We ran PBEsol on Hg2BeSTe2 (I-4m2) and found that its formation energy is -0.2 eV per atom. When Ca5S4Se (C2/m, no. 12) is calculated with PBEsol, the hole mass (harmonic mean over directions) is 0.492 m_e. We ran HSE06 on La2PdSb2 (P63/mmc, no. 194) (P = 1.5 GPa) and found that its calculated band gap is 0.0 eV. When Ni4IrPdGe2 (P-4m2, no. 115) is calculated with HSE03, the calculated band gap is 0.0 eV.